Computed values

## diiron silicide (Fe2Si) (Cmcm)
r2SCAN results
magnetic moment: 1.52 μB per atom

## Mn-Rh-Ir compound MnRhIr3 (Cm)
r2SCAN results
magnetic moment: 0.00 μB per atom

## Nb-Cr-Fe compound Nb3CrFe8 (R3m)
r2SCAN results
magnetic moment: 1.62 μB per atom

## potassium uranium bromide (KUBr6) (C2/m)
r2SCAN+rVV10 results
magnetic moment: 0.00 μB per atom

## La3Fe (Pnma)
r2SCAN results
magnetic moment: 0.00 μB per atom

## rubidium tin chloride (Rb3Sn4Cl12) (Im-3)
r2SCAN+rVV10 results
magnetic moment: 0.00 μB per atom

## potassium calcium chromium oxide (KCaCrO4) (P21/m)
r2SCAN+U results
magnetic moment: 0.14 μB per atom

## barium hafnium vanadium sulfide (Ba2HfVS6) (Fm-3m)
r2SCAN results
magnetic moment: 0.10 μB per atom

## Ni2O(SO4) (I41/amd)
r2SCAN+U results
magnetic moment: 0.00 μB per atom

## C10H18Cl4CoN2O2 (P-1)
r2SCAN+rVV10 results
magnetic moment: 0.08 μB per atom

## calcium iron germanide (CaFe3Ge2) (P63/mmc)
r2SCAN results
magnetic moment: 1.17 μB per atom

## ordered Hf0.5Zr0.5Fe2 (F-43m)
r2SCAN results
magnetic moment: 1.21 μB per atom

## Li2NpHfO6 (P21/c)
r2SCAN results
magnetic moment: 0.00 μB per atom

## C18H28CoN6O12 (P-1)
r2SCAN+rVV10 results
magnetic moment: 0.05 μB per atom

## sodium zinc manganese oxide (Na2ZnMn2O6) (C2/m)
r2SCAN+U results
magnetic moment: 0.55 μB per atom

## nickel palladium gallium fluoride (NiPdGaF6) (C2/c)
r2SCAN+U results
magnetic moment: 0.00 μB per atom

## Ta-Mn-Rh compound Ta2MnRh9 (P4/mmm)
r2SCAN results
magnetic moment: 0.27 μB per atom

## Ni3(P2O7)2 (P21/c)
r2SCAN+U results
magnetic moment: 0.19 μB per atom

## FeNiRuGe (F-43m)
r2SCAN results
magnetic moment: 1.01 μB per atom

## barium rhodium iridium oxide (Ba2RhIr3O12) (C2)
r2SCAN results
magnetic moment: 0.00 μB per atom

## Na2Li2TcO4 (C2/m)
r2SCAN results
magnetic moment: 0.00 μB per atom

## cerium iridium palladium germanide (Ce2IrPdGe4) (Amm2)
r2SCAN results
magnetic moment: 0.00 μB per atom

## CuPdP2O7 (C2)
r2SCAN+U results
magnetic moment: 0.00 μB per atom

## copper chromium sulfide (Cu3CrS4) (P-43m)
r2SCAN results
magnetic moment: 0.12 μB per atom